## LaZn2Sb (P4/mmm)
vdW-DF-C09 results
near-Fermi-level density of states (DOS, window half-width ≈ 0.2 eV): 0.444 states/eV per atom
⟨v_F⟩: 5.826 10⁵ m/s

## CaH2 (P42/mnm)
SCAN+rVV10 results
formation enthalpy: -0.56 eV per atom
observed: CaH2 (orthorhombic, Pnma): formation enthalpy -181.5 kJ/mol

## CaY3Pt4Zn2 (C2)
PET-OMAD-S (machine-learned potential) results
volume per atom: 20.1 Å^3/atom

## V6PtNi (Pm-3)
LDA results
formation enthalpy: -0.30 eV per atom

## H (Pa-3), pressure: 4 GPa
SCAN+rVV10 results
remark: doubtful: the pseudopotential, basis or grid may have caused an error
volume per atom: 6.2 Å^3/atom

## SrHgAsH (P3m1)
HSE06 results
theoretical bandgap energy: 0.87 eV

## Ti2NbV2Fe (C2/m), (100)-plane biaxial strain: -3%
HSE06 results
remark: doubtful: the average over energy may be far from the value at the Fermi level itself, and can even change the other way
near-Fermi-level density of states (DOS, window half-width ≈ 0.2 eV): 0.466 states/eV per atom

## NbCu2Pt (P4/mmm)
PET-MAD-S 1.6 (machine-learned potential) results
formation enthalpy: -0.06 eV per atom